Computed values

gaseous Ga(NHMe)3, name: tris(methylamido)gallium | G0W0@ωB97X-D3(BJ)//ωB97X-D3(BJ) (remark: not checked against measurements) | BE of occupied level 8 (levels counted from the highest, degeneracies grouped) 16.0 eV | BE of occupied level 9 (levels counted from the highest, degeneracies grouped) 16.5 eV | BE of occupied level 10 (levels counted from the highest, degeneracies grouped) 21.4 eV | BE of occupied level 11 (levels counted from the highest, degeneracies grouped) 25.2 eV | BE of occupied level 12 (levels counted from the highest, degeneracies grouped) 25.4 eV | BE of occupied level 13 (levels counted from the highest, degeneracies grouped) 26.8 eV
fluorite CaF2, defect pair of an Y-for-Ca substitution and H in an interstitial position, charge state 0, C_4v symmetry | PBEsol at r2SCAN's lattice | H-Y bond distance at the defect site 2.229 Å
amorphous In-Ga mixed oxide with a molar In-to-Ga ratio of 1:5, Ga atom (bonded to 4 O; 3.94 Å from the defect) at interstitial H (charge -1; as H on metal; nearest metals In at 1.7 Å, Ga at 2.3 Å, Ga at 2.7 Å, Ga at 2.9 Å and Ga at 3.0 Å) | r2SCAN (remark: such values missed their lab check; a learned potential made the glass; usually not the lowest form at this charge; includes a lasting rearrangement of the glass) | C_Q (e²qQ/h) of ⁷¹Ga -14.4 MHz | η_Q 0.42
elementary step CH3CH2I* → C2H5* + I* on EtCp-covered Ru(0001) (1.9 EtCp nm⁻²), surface cell area 1.59 nm² | harmonic transition-state theory on rev-vdW-DF2 (remark: this method missed its lab check on clean surfaces' barriers; any barrier to entering the layer is left out; further bonds break past the saddle) | log10 of the reactive uptake coefficient at 300 °C, excluding site blocking by the layer 0.0